DFT results

At the r2SCAN meta-GGA level, the lithium dihydrogen arsenate (111) surface in Pna2_1, orthorhombic shows an E_surf of 0.40 J m⁻².
At the r2SCAN meta-GGA level, the Ti8C3N2 (01-12) surface in R-3m, rhombohedral shows an E_surf of 2.00 J m⁻².
According to r2SCAN meta-GGA, the B19 Mg0.5Cd0.5 (001) surface has an E_surf of 0.64 J m⁻².
According to r²SCAN+rVV10, the beta-selenious anhydride (210) surface (remark: perhaps lowered by a distortion) has an E_surf of 0.42 J m⁻².